Q: What does PBEsol ΔSCF on r²SCAN+rVV10 geometries give for a C atom (in C5H14OSbSiTe; bonded to 3 H and C) of the adsorbed product of the step O-Sb(OEt)2* + Te(SiMe3)2 → O-Sb(OEt)(Te(SiMe3))* + SiMe3(OEt) (earlier: Sb(OEt)3 binds at O-H and loses OEt as EtOH) on α-cristobalite SiO2(101) with 4.9 single silanols per nm² (coverage 0.61 per nm²) (remark: not checked against measurements; the product may have lower forms; less sure, as electrons probably drifted into a level that the hole pulls down)?
A: The core-level C 1s binding-energy shift (relative to C bonded to 3 H and C in gaseous Sb(OEt)3) is -0.19 eV.

Q: What does HSE06 ΔSCF on r²SCAN+rVV10 geometries give for a C atom (bonded to 3 H and Al, and to Hf of the surface) of intact adsorbed AlMe3 on clean (-111) face of HfO2 in the monoclinic phase (θ = 0.76 nm⁻²) (remark: not checked against measurements)?
A: The core-level C 1s binding-energy shift (relative to C bonded to 3 H and Al in gaseous AlMe3) is -0.82 eV.